First-principles data

According to a collision-limit estimate on ωB97M(2)//PBE0-D3(BJ), the gas-phase reaction YCp2(NCO) → YCp2 + NCO (remark: not checked against measurements) has a log10 of an upper bound on the high-pressure rate constant in s⁻¹ (200 °C) of -40.4, a log10 of an upper bound on the high-pressure rate constant in s⁻¹ (300 °C) of -30.2 and a log10 of an upper bound on the high-pressure rate constant in s⁻¹ (400 °C) of -23.0.
According to rev-vdW-DF2, atomic oxygen adsorbed as a layer on Al/Ni-terminated NiAl(110) (supercell area of 0.94 nm²) (remark: not checked against measurements; lies above a mixture of thinner and denser layers in rev-vdW-DF2) has a mean formation energy per adsorbate (6.4 per nm², against O2(g)) of -3.51 eV.
At the r²SCAN level, Cl trapped at a vacancy of Ru in RuAl (Pm-3m) (Cl next to 8 Al and 3 Ru) (remark: rough, from a coarse k-mesh) shows a relaxation volume of 7.9 Å³.
According to LAK on r²SCAN geometries, an O atom (bonded to 3 In and 1 Ga; 2.93 Å from the defect) at an O vacancy holding one H (charge +1; as H on metal; the missing O was bonded to 3 In and 1 Ga; nearest metals Ga at 2.0 Å, In at 2.3 Å, In at 2.4 Å, In at 2.5 Å and In at 2.9 Å) in amorphous phase of In-Ga-Zn-O with 3:1:1 cation stoichiometry (remark: such values missed their lab check; a learned potential made the glass) has a quadrupole coupling C_Q of ¹⁷O of 2.39 MHz.
At the r²SCAN level, zirconium on an aluminum site at an antiphase domain boundary lying on (110) in IrAl (Pm-3m) (R = 1/2[1-11], after in-plane sliding away from the ideal structure) shows a Bader charge of Zr (on the site nearest the fault plane) of 1.75 e, a distance from Zr to its nearest atom (on the site nearest the fault plane) of 2.621 Å, a Bader charge of Zr (far from the fault) of 1.78 e, a distance from Zr to its nearest atom (far from the fault) of 2.659 Å and a relaxation volume (far from the fault) of 10.0 Å³.
According to r²SCAN with semicore states, an O atom (bonded to 3 In and 1 Zn at 1.94 to 2.14 Å) in amorphous In-Zn oxide (In:Zn = 2:1) (defect-free, quenched sample 2) (remark: such values missed their lab check; a learned potential made the glass) has a quadrupole coupling C_Q of ¹⁷O of -1.14 MHz.
At the r²SCAN+rVV10 level, the reaction BCl3(g) + H* → BCl2* + HCl(g) (exchange with a surface group; the two bonds swap partners) at a surface Si atom on H-covered Si(110) (1.25 nm² cell) (remark: not checked against measurements) shows an adsorption energy before reaction (negative if bound) of -0.27 eV, a reaction energy (from the separated reactants to the separated products) of 0.84 eV, a reaction energy (from the separated reactants to the adsorbed products, before desorption) of 0.69 eV and a desorption energy of the gaseous product of 0.15 eV.
According to r²SCAN, WC (P-6m2) (WC-type structure, in shear on (0001) along [1-100], other stresses relaxed) (remark: this method missed its lab check) has an ideal shear strength (first peak of the true stress) of 36.5 GPa and a ratio of the ideal strength to the shear modulus of 0.115.
At the ωB97M-V//ωB97X-D3(BJ) level, the gas-phase dissociation Mo(C6H6)(CO)2⁺ → Mo(C6H6)(CO)⁺ + CO (remark: not checked against measurements; far from the other functionals) shows a dissociation energy at 0 K of 1.53 eV.
According to ωB97X-D3(BJ), gaseous LaF2⁻ (singlet, anion of: lanthanum difluoride) (remark: the ion may have a lower form) has a Hirshfeld charge on the La atom of -0.16 e and a Hirshfeld charge on each F atom of -0.42 e.
According to PBEsol, gadolinium and tantalum co-doped ZrO2, monoclinic P21/c polymorph, 6.25% and 6.25% of cation sites respectively (fully relaxed Zr28Gd2Ta2O64 supercell, one special quasi-random structure) (remark: not checked against measurements) has a shortest edge of the pseudocubic cell of 5.139 Å, a middle edge of the pseudocubic cell of 5.223 Å and a longest edge of the pseudocubic cell of 5.303 Å.
According to HSE06 on r²SCAN geometries, an O atom (bonded to 1 In, 1 Ga and 2 Zn; 3.86 Å from the defect) at interstitial H (charge -1; as a hydroxyl; nearest metals In at 2.5 Å, Zn at 2.7 Å, Zn at 2.7 Å, Zn at 2.7 Å and Zn at 2.7 Å) in amorphous phase of In-Ga-Zn-O with 1:1:4 cation stoichiometry (remark: such values missed their lab check; a learned potential made the glass; metals trap two of the electrons, and in HSE06 such forms are almost never as stable as charge +1; includes a lasting rearrangement of the glass) has a quadrupole coupling C_Q of ¹⁷O of -3.61 MHz.
At the PBEsol level, Zn-Ti co-doped wurtzite GaN with 8.33% Zn and 8.33% Ti on the cation sites ((0001) film, in-plane biaxial strain -2%, a single quasi-random Ga40Zn4Ti4N48 configuration) (remark: not checked against measurements) shows a static permittivity perpendicular to c (at fixed strain) of 10.60 and a static permittivity along c (at fixed strain) of 12.59.
At the r²SCAN molecular dynamics level, one impact of a neutral 35 eV Ar atom on rearranged form of amorphous SiO2 with F (incident along the normal, on a line that passes 0.56 Å from F 1.4 Å below the top and 0.92 Å from Si 2.3 Å below the top, slab at 0 K) (remark: not checked against measurements; one trajectory, not a mean; a learned potential made the glass) shows an exit angle of the reflected Ar (from the normal) of 21 degrees and a scattering angle of the reflected Ar (from its incident direction) of 159 degrees.
At the rev-vdW-DF2 level, AlH/Al3Sc(111) with mixed Al/Sc termination shows a net Bader charge on the adsorbate of 0.35 e, a work function change on adsorption (one adsorbate per 1.16 nm²) of 0.12 eV and a highest harmonic wavenumber of the adsorbate of 1857 cm-1.
According to HSE06, an O atom (bonded to 2 Si at 1.63 to 1.64 Å with an angle of 146°; at the Si/SiO2 interface at the channel's upper face) in a stack of aluminum-doped HfO2/SiO2 on (001) silicon (remark: one small model of the interface) has an intrinsic-atomic-orbital (IAO) charge of O (ground state) of -0.90 e.